Computed values

1. C_i at the Σ5 (310)[001] STGB in NiAl (CsCl type), 1.29 solute atoms/nm²: GGA-PBEsol (remark: not checked against measurements) segregation energy from the same sort of site in bulk NiAl (negative if bound) (most stable site) -1.96 eV